- V7Pt (space group I4/mmm), (100) surface, 8.4 Å thick film: r2SCAN+SOC work function 4.76 eV
- beta-USi2 (space group P6/mmm), (11-20) surface, 8.0 Å film: DFT (LDA) work function 4.02 eV; vs experiment: USi2 (phase not stated): work function = 3 eV (thermionic emission)